DFT results

compound, space group, system, theory, result
Sn3GeSi6, Cm, "neutral Sn vacancy (site 3 of 3), 30-atom cell", DFT (PBEsol), density of states within about 0.4 eV of the Fermi level 0.197 states/eV per atom
MnBi₂Se₄, I4₁/amd, "neutral Se vacancy (V_Se), 28-atom cell, chemical potentials of the pure elements", DFT (PBEsol), formation energy 1.5 eV